| Crystal | Case | Method | Result |
|---|---|---|---|
| H-terminated GaP(001)-(2×2) | neutral Te atom on P's site, one H on each dimer, 1.18 nm² cell | r2SCAN+rVV10 | ⟨d(Te–host)⟩ for Te in atomic layer 3 2.71 angstrom; average bond length between Te and its host neighbors in the fifth atomic layer 2.66 angstrom; mean length of the Te atom's bonds to the host (in the seventh atomic layer) 2.67 Å; d̄(Te–host), ninth layer 2.65 angstrom |
| bare Si(001)(2×1) in a four-dimer periodic model | neutral Te atom on Si's site, 1.18 nm² cell | r2SCAN+rVV10 | average Te–host bond length for Te in the second atomic layer 2.65 angstrom; average Te–host bond length, third atomic layer, between dimer rows 2.67 angstrom; mean Te–host bond length at a layer-4 site between the dimer rows 2.67 angstrom; average bond length between a Te atom in the sixth atomic layer and its host neighbors 2.64 angstrom; d̄(Te–host), ninth layer 2.65 angstrom |